With DD-PBE0 on HSE06 geometries, we obtain for a Pt_{i} center in 4H-SiC (4H polytype, charge +1, spin 1/2, about C1 symmetry, nucleus: Si with 3 C at 1.79 to 2.03 Å and 1 Pt at 2.14 Å, 2.95 Å from the atom with the most spin) (remark: the isotropic part lacks core polarization) a ²⁹Si a_iso of -42.4 MHz and an axial component b of the ²⁹Si hyperfine tensor (A∥ = a + 2b) of -2.95 MHz.